Simulation summary

With HSE06 ΔSCF on r2SCAN+rVV10 geometries, we obtain for a surface Hf atom (bonded to 6 O, and to O of the adsorbate; 1.6 Å below the adsorbate-free surface's top heavy atom; one of 3 alike) beside intact adsorbed Mo(CO)6 on hydroxylated (-111) surface of monoclinic HfO2 with 2.3 terminal and 2.3 bridging OH groups per nm² (coverage 0.76 per nm²) (remark: its lab check passed, but had no case like this; a bond of the surface opens; less sure for a transition metal in a compound) a core-level Hf 4f7/2 binding-energy shift (relative to the substrate's own line) of 0.10 eV.